Sn4 adsorbed on single-layer 1T-HfS2, not reacted with the substrate
functional: PBEsol
remark: the same calculation in r2SCAN+rVV10 missed its lab check
flat-lying to heaped or upright conversion energy: 0.91 eV

4-atom magnesium cluster on the (0001) surface of titanium, not reacted with the substrate
functional: r2SCAN+rVV10
remark: this method missed its lab check; a larger cell may hold a lower, longer shape; the slab's magnetism may be an artefact; the heaped form may be barely stable, or a saddle
flat-lying to heaped or upright conversion energy: 1.29 eV

tin cluster (n = 6) on a monolayer MoSe2 support, not reacted with the substrate
functional: HSE06+D3(BJ)//r2SCAN+rVV10
remark: the same calculation in r2SCAN+rVV10 missed its lab check
flat-lying to heaped or upright conversion energy: -0.85 eV

adsorbed Ni3 cluster on otherwise adsorbate-free wurtzite ZnO(10-10), not reacted with the substrate
functional: r2SCAN+rVV10
remark: this method missed its lab check; rests on an intact structure that is metastable against reacting with the surface; the heaped form may be barely stable, or a saddle
flat-lying to heaped or upright conversion energy: 1.20 eV